Simulation summary

formula, symmetry, system, method, remark, result
Sn2TiO4, P42/mbc, "Ir substituting for Sn, 1 in 8", LDA, doubtful: it includes the strain energy of another functional's geometry, substitution energy 4.6 eV
cubic ScIrCoGa, "F-43m, cubic", "La replacing Sc (LaSc), site fraction 1/8", r²SCAN, -, N(E) within ~0.4 eV of E_F 0.337 states/eV per atom
ilmenite-type NiTiO3, -, "Cu replacing Ni (CuNi), Cu doping level: 12.5%", HSE06, not the ground state; doubtful, net magnetic moment of the simulation cell (spin only) 15 μ_B
cubic Hf2Ru6C, "Fm-3m, cubic", -, PBEsol, -, volume per atom 14 A^3/atom
monoclinic BaV2O6, "C2/m, monoclinic", -, CAM-B3LYP, -, calculated maximum gap around the Fermi energy 7.686 eV; calculated energy separation between the highest filled and lowest empty states 7.686 eV
triclinic ordered BeGe0.5Si0.5As0.5P1.5, "P1, triclinic", -, PBEsol, -, directional harmonic mean hole mass ⟨1/m_h*⟩⁻¹ 0.260 m_e; modulus of rigidity (Hill average) 63.80 GPa; Young's modulus (Voigt–Reuss–Hill average) 154.8 GPa; largest normal-mode wavenumber at the simulation cell's Brillouin-zone center 608.3 cm-1; ΔE_mix vs. I-4 Be2GeSiP4 and I-4 Be2GeSiAs4 3.577 meV per atom; ν_VRH 0.213
Ag2RhBr6, P-31m, "sheet, 1 layer", r²SCAN+rVV10, -, work function φ 6.5 eV
MgAg2SnSe4, I-42m, "Mn substituting for Ag, 1 in 10", PET-OMat-S+D3(BJ) (machine-learned potential), -, substitution energy -0.5 eV
tetragonal Co2Pt, "I4/mmm, tetragonal", "(110) slab, 5.6 Å thick layer", HISS, -, magnetic moment 1.5 μ_B/atom
hexagonal Sb2Te, -, "I replacing Te (ITe) (6-fold site), site fraction 1/12", HSE06+D3(BJ), doubtful: it includes the strain energy of another functional's geometry, substitution energy 0.2 eV
orthorhombic La5CoAu2, "Pbam, orthorhombic", -, PBEsol, -, N(E) within ~0.4 eV of E_F 1.076 states/eV per atom; modulus of rigidity (Hill average) 12.87 GPa; Young's modulus (Voigt–Reuss–Hill average) 35.76 GPa; ν_VRH 0.389; longitudinal acoustic velocity (polycrystalline average) 2.866 km s⁻¹; isotropic aggregate V_S 1.222 km s⁻¹
rhombohedral ordered Hf0.75Zr0.25SeH2, "R3m, rhombohedral", -, PET-OMAD-S (machine-learned potential), -, θ_D from the mean sound velocity 485.5 K